Within r2SCAN+rVV10, MoO2Cl2 adsorbed on a full inhibitor layer of 1,3-dimethylimidazol-2-ylidene (bound by IMe → C5H7N2* + ½ H2; 3.4 per nm²), less one molecule per cell, on bare TiN(100) slab (1.78 nm² cell) (remark: its electronic state is in doubt) is found to have a shortest distance from the molecule's Mo to the surface's N of 2.17 Å, a shortest distance from the molecule's O to the surface's Ti of 1.90 Å, a height of the precursor's Mo above the undisturbed layer's top heavy atom of -2.4 Å and a net Bader charge of the adsorbed molecule of -1.59 e.